Calculations on Ga on Mg's site next to Ti on Mg's site in MgO (Fm-3m) (charge 0, spin 1/2, about C2v symmetry, nucleus: Ga with 4 O at 2.08 to 2.24 Å, part of the defect, 2.62 Å from the atom with the most spin) with PBEsol on HSE06 geometries (remark: this charge is never the stable one; the isotropic part lacks core polarization) yield a ⁶⁹Ga isotropic hyperfine coupling of -875 MHz and a Ga-69 dipolar hyperfine constant A_dip (A∥ = A_iso + 2A_dip) of 1.93 MHz.

Calculations on the F_O-Al_Hf associate in ZrHfO₄ (Pc, no. 7) (polar orthorhombic phase, Hf and Zr in alternate (001) planes, charge +1, spin 1/2, on the O site with 2 Hf and 1 Zr at a mean 2.11 Å, about C1 symmetry, nucleus: O with 1 Al at 1.88 Å and 2 Zr at 2.05 to 2.22 Å, 2.65 Å from the atom with the most spin) with r2SCAN on HSE06 geometries (remark: a lower, rearranged state exists; in a test radical the isotropic part was over 25% off the all-electron value) yield an isotropic hyperfine interaction with the oxygen-17 nucleus of -9.75 MHz and a ¹⁷O dipolar hyperfine coupling T (A∥ = a_iso + 2T) of -8.25 MHz.

Calculations on a freestanding nanowire (growth direction [100], diameter 1.17 nm) of Al₂Au (Fm3̄m, no. 225) (36-atom Al₂₄Au₁₂ repeat unit) with PBEsol on rescaled r2SCAN geometries (remark: this method missed its lab check on elements' work functions; partly reconstructed from the ideal cut) yield a work function of 4.49 eV.

With DFT-r2SCAN, we obtain for a Zn atom (bonded to 4 O; 3.92 Å from the defect) at interstitial H (charge -1; as H on metal; nearest metals In at 1.8 Å, Ga at 1.9 Å, Ga at 2.7 Å, Ga at 3.2 Å and In at 3.2 Å) in amorphous In-Ga-Zn oxide (In:Ga:Zn = 2:1:1) (remark: not checked against measurements; a learned potential made the glass; the structure isn't a minimum in HSE06; usually not the lowest form at this charge; includes a lasting rearrangement of the glass; without the cell's charged background, about 0.2 eV higher per unit of positive charge; with the core hole its sign may differ) an initial-state chemical shift of the Zn 1s binding energy from its mean in the defect-free film of -0.09 eV and a Zn 1s binding energy shift in the initial-state approximation, relative to the same atom without the defect of -0.26 eV.

Calculations on gaseous BMe2(acac) (name: (acetylacetonato)dimethylborane) with ωB97X-D3(BJ) yield a zero-point energy EZP of 5.264 eV.

Calculations on γ-InSe (R3m) with Cd on 6.25% of the In sites (1.1×10²¹ cm⁻³) (bulk layered crystal, periodic array of neutral dopants, site beside 3 Se and 1 In (in its layer's lower half, along z), at the undoped r2SCAN+rVV10 lattice, site symmetry 3m, no spin-orbit coupling) with r2SCAN on r2SCAN+rVV10 geometries (remark: not checked against measurements; another form is close in energy, and other methods may prefer it) yield a free-hole count per dopant of 1.

With ωB97M-V//r2SCAN+rVV10, we obtain for the etch step (*NH)(*O)2SiF + HF(g) + NH3(g) → (*O)2SiF2···*NH2 + NH3(g) (HF adding across the Si-N back bond, with NH3 as the proton's relay; NH in place of one of the site's O neighbours) on OH-terminated α-cristobalite SiO₂(101) (4.9 single silanols/nm²) (surface unit cell of 1.63 nm²) (remark: r2SCAN+rVV10 missed its lab check on barriers; a higher saddle may lie on the way; the saddle covers only a later part of the step; the saddle covers only part of the step) a barrier for the reverse step, starting from the adsorbed products of 0.26 eV.

Calculations on volume diffusion of silicon in ruthenium with RPBE (remark: the same calculation in r2SCAN missed its lab check) yield an E(substitutional Si) − E(most stable Si state there) of 0.00 eV and an energy of the Si_Ru–V_Ru pair relative to the most stable Si state there of 2.38 eV.

Calculations on the etch step Cl2(g) → Cl (on 1 S) + Cl (on 1 Zn) (Cl2 breaking its Cl-Cl bond) on bare zinc-blende ZnS(110) (1.22 nm² cell) with HSE06-D3(BJ)//r2SCAN+rVV10 (remark: not checked against measurements) yield an E_ads before reaction (negative = bound) of -0.42 eV and a reaction energy from the separated reactants to the product of -0.85 eV.

Calculations on a Zn atom (bonded to 5 O; to 4 O without the defect; 2.54 Å from the defect) at an O vacancy holding two H (charge +2; as one H on metal and a hydroxyl; the missing O was bonded to 2 Ga and 1 Zn; nearest metals Ga at 1.9 Å, Ga at 1.9 Å, Ga at 3.5 Å, Zn at 3.8 Å and Ga at 3.8 Å) in amorphous GaZnO_x (Ga/Zn = 1/1) with HSE06 on r2SCAN geometries (remark: such values missed their lab check; a learned potential made the glass; includes a lasting rearrangement of the glass) yield a C_Q(⁶⁷Zn) of 21.3 MHz.

Calculations on a freestanding nanowire (growth direction [101̄0], diameter 1.02 nm) of Ti (P6₃/mmc, no. 194) (24 atoms per unit cell) with RPBE on rescaled r2SCAN geometries yield a DOS at EF of 1.22 states/(eV atom).

With r2SCAN on r2SCAN+rVV10 geometries, we obtain for one N2 molecule in TiO₂ in the amorphous state (at the minimum-energy site of one simulation cell, centre 1.77 Å from the closest atom of the guest-free glass, closest contact N···O = 2.40 Å) (remark: not checked against measurements; a learned potential made the glass; bonds of the glass change) a binding energy of the dissolved species in the host (free gas as zero, negative if bound) of 1.14 eV.

Calculations on an O atom (neighbours Ga at 1.84 Å (which has 4 O), Zn at 1.93 Å (4 O), In at 2.21 Å (6 O); 3.0 Å from the defect) at an O vacancy (charge +2; the missing O was bonded to 1 Ga and 3 Zn; nearest metals Zn at 2.0 Å, Zn at 2.0 Å, Ga at 2.2 Å, Zn at 2.8 Å and Ga at 3.0 Å) in amorphous In-Ga-Zn oxide (In:Ga:Zn = 1:3:6) with r2SCAN with a full core hole (remark: such values missed their lab check; a learned potential made the glass; includes a lasting rearrangement of the glass) yield an O K-edge XAS onset shift vs. the same atom in the defect-free structure of -1.17 eV and an O K-edge XAS centroid shift vs. the same atom in the defect-free structure of -0.19 eV.

With binary-encounter-Bethe (BEB) theory on G0W0 levels//ωB97X-D3(BJ), we obtain for gaseous WCp (name: (cyclopentadienyl)tungsten) (remark: not checked against measurements; a ground state's spin is unsure; a structure keeps a stray imaginary mode) an electron-impact total ionization cross section (TICS) at 8 eV of 1.12 Å², an electron-impact total ionization cross section (TICS) at 10 eV of 2.76 Å², an electron-impact total ionization cross section (TICS) at 12 eV of 4.60 Å², an electron-impact total ionization cross section (TICS) at 15 eV of 7.15 Å², an electron-impact total ionization cross section (TICS) at 20 eV of 11.1 Å² and an electron-impact total ionization cross section (TICS) at 30 eV of 16.3 Å².

With r2SCAN+rVV10, we obtain for the reaction SiF4(g) → SiF3* + F* (dissociative adsorption) at two bonded surface atoms (bare Ge and bare Ge) on otherwise H-covered Ge(110) (1.36 nm² cell) a ZPE(TS) − ZPE(adsorbed state) of -0.01 eV, a ZPE correction to the apparent activation barrier, measured from the separated reactants of 0.00 eV, a ZPE correction to the adsorption energy of the unreacted adsorbed state of 0.01 eV and a zero-point energy correction to the reaction energy from the separated reactants to the product of 0.00 eV.

With r2SCAN+rVV10, we obtain for a free-standing (101) film of 5 cation layers cut from tetragonal (P42/nmc) HfO2 (indexed on a 3.6 × 3.6 × 5.2 Å cell, with 4 × (O added as a peroxide) on each face per 45 Å² cell) (remark: not checked against measurements; it may have no barrier to the lower form; only metastable) an in-plane surface stress τ in the direction of the 7.13 Å cell vector (positive in tension) of 1.75 N/m, a surface stress perpendicular to the 7.13 Å cell edge (tensile positive) of 0.53 N/m and an abs. shear surface stress (along the 7.13 Å cell axis) of 0.02 N/m.

Calculations on a C atom (bonded to H, 2 C and Zr) of intact adsorbed ZrCp(NMe2)3 on clean CoSi₂(111) with the surface stacking sequence Si/Co/Si (surface coverage 0.91 nm⁻²) with r2SCAN on r2SCAN+rVV10 geometries (remark: partly dissociated, with a bond stretched by over 18%) yield a ground-state partial charge on C from Bader analysis of -0.37 e.

Calculations on gaseous Si(NMe2)3(OiPr) (name: tris(dimethylamino)(isopropoxy)silane) with binary-encounter-Bethe (BEB) theory on G0W0 levels//ωB97X-D3(BJ) (remark: not checked against measurements) yield an electron-impact ionization rate constant (Maxwellian EEDF, Te = 2 eV) of 1.2e-15 m³/s, an electron-impact ionization rate constant (Maxwellian EEDF, Te = 3 eV) of 8.4e-15 m³/s, an electron-impact ionization rate constant (Maxwellian EEDF, Te = 5 eV) of 5.2e-14 m³/s and an electron-impact ionization rate constant (Maxwellian EEDF, Te = 10 eV) of 2.7e-13 m³/s.

With DFT-r2SCAN, we obtain for an extra Mn atom in organosilicate glass (SiCOH) with one methyl group to each Si (charge +1, mean over cells) (remark: not checked against measurements; the glass is a bond-switching model) an activation barrier for moving 10 Å from the ground-state site of 1.04 eV.

With r2SCAN on r2SCAN+rVV10 geometries, we obtain for intact adsorbed benzene on uncovered (111) face of copper (surface coverage 1.14 nm⁻²) a WF after adsorption of 3.93 eV.

Calculations on PdLuGe (Imm2, no. 44) (crystal structure from r2SCAN, cell edges a, c, b in order of increasing length) with r2SCAN + SOC yield an average carrier speed at the Fermi level of 5.14 ×10⁵ m/s.

Calculations on the Si_Al-C_O associate in α-Al₂O₃ (R3̄c, no. 167) (charge +2, spin 1/2, about C1 symmetry, nucleus: O with 3 Al at 1.88 to 2.00 Å and 1 Si at 1.92 Å, 2.75 Å from the atom with the most spin) with DD-PBE0 on HSE06 geometries yield an isotropic hyperfine interaction with the oxygen-17 nucleus of -11.0 MHz, a ¹⁷O dipolar hyperfine coupling T (A∥ = a_iso + 2T) of -3.40 MHz, an oxygen-17 quadrupole coupling constant (QCC) of 3.11 MHz and a N↑ − N↓ in the atom's Voronoi cell of 0.019 electrons.

Calculations on sphalerite-type AlN with Sr and Ti occupying 8.33% and 8.33% of the cation sublattice, respectively (no applied stress, one SQS realization with cell contents Al₄₀Sr₄Ti₄N₄₈) with DFT (LDA) (remark: not checked against measurements) yield an a of 4.443 Å.

Calculations on solid Fe(C10H14O2)(CO)3 (C10H14O2 has SMILES CC(=O)OC1=CCC(C)(C)C=C1) (P21/c phase, molecular solid, 4 formula units in each primitive cell) with rev-vdW-DF2 yield an average length of the Fe–C bonds of 1.951 Å, a shortest O···H contact between neighbouring molecules of 2.35 Å, a shortest O···C contact between neighbouring molecules of 3.04 Å, a shortest C···H contact between neighbouring molecules of 2.79 Å and a shortest Fe···O contact between neighbouring molecules of 3.79 Å.

With harmonic transition-state theory on rev-vdW-DF2, we obtain for HfF₄* + SiH₃* → HfF₃* + SiH₃F* on Si-terminated HfSi(210), indexed in the b < c < a setting (remark: this method missed its lab check on barriers) a common logarithm of the rate constant of the forward reaction in s⁻¹ per site, at 200 °C and unit coverages of 2.9, a common logarithm of the rate constant of the forward reaction in s⁻¹ per site, at 300 °C and unit coverages of 4.6, a common logarithm of the rate constant of the forward reaction in s⁻¹ per site, at 400 °C and unit coverages of 5.9 and a lg(k_rev/s⁻¹) at 300 °C, site-normalised, unit coverages of 10.3.

With BEEF-vdW on rev-vdW-DF2 geometries, we obtain for an ordered monolayer of the thiol C11H24OS (R-SH → RS* + H*, R = 11-hydroxyundecyl, H* on a surface anion) on clean (101̄0) facet of GaN (remark: not checked against measurements; a small difference, which magnifies errors) a reaction energy per additional molecule as coverage goes from 2.43 to 3.04 nm⁻² (negative if favourable) of -3.3 eV and a reaction energy per additional molecule as coverage goes from 3.04 to 4.06 nm⁻² (negative if favourable) of -3.1 eV.

Calculations on the v_Be defect in α-BeO (total magnetization (μB): 2 for q = 0, 1 for q = -1) with DD-r2SCAN + one-dimensional multiphonon theory with HSE06 coupling (remark: from an extrapolated curve; such values missed their lab check badly, and real capture can be far faster) yield a direct multiphonon-emission cross section for valence-band hole capture at 300 K, q = -1 of 1.5e-16 cm².

Calculations on a regular Si-Si bond with added O near the interface of SiO2 on Si0.75Ge0.25(001) strained to Si (1.6 Å into the Si0.75Ge0.25 from interface 1) with DFT-HSE06 (remark: one site in one model) yield a total spin magnetic moment (q = 0) of 0.00 Bohr magnetons, a shortest interatomic distance from the O atom to a bonded neighbour, Si, charge state 0 of 1.640 Å and a net atomic charge on the O atom from IAO population analysis, charge state 0 of -0.91 e.

With r2SCAN+rVV10, we obtain for wurtzite GaN with 4.17% Sr and 4.17% Ge on the cation sublattice (no applied stress, one SQS realization with cell contents Ga₄₄Sr₂Ge₂N₄₈) a density ρ of 6.054 g/cm³, an effective polar phonon wavenumber perpendicular to c of 539 cm^-1 and an effective polar phonon frequency (∥ c) of 513 cm^-1.

Calculations on the gas-phase dissociative ionization e⁻ + AsH(NEtMe)2 → AsH(NEtMe)⁺ + NEtMe + 2 e⁻ with PBE0-D3(BJ)//ωB97X-D3(BJ) (remark: not checked against measurements) yield a 0 K thermochemical threshold energy of 8.85 eV.

Calculations on an O atom (bonded to 3 In and 1 Zn; 2.34 Å from the defect) at an O vacancy (charge 0; the missing O was bonded to 3 In and 1 Zn; nearest metals Zn at 1.8 Å, In at 1.8 Å, In at 2.5 Å, In at 2.7 Å and Zn at 3.8 Å) in amorphous InZnO_x (In/Zn = 2/1) with HSE06 on r2SCAN geometries (remark: such values missed their lab check; a learned potential made the glass) yield a nuclear quadrupole coupling constant C_Q of ¹⁷O of -2.40 MHz.

With HSE06 ΔSCF on r2SCAN+rVV10 geometries, we obtain for an F atom (in F5Mo; bonded to Mo; one of 2 alike) of reacted MoF6 (split into F5MoO (with O from the slab, on In) and F (on In)) on bare bixbyite In2O3(111) (coverage 0.56 per nm²) (remark: not checked against measurements; other products may be lower; less sure, as electrons probably drifted into a level that the hole pulls down) an EB(F 1s) − EB(F 1s, F bonded to Mo in MoF₆ gas) of -1.98 eV.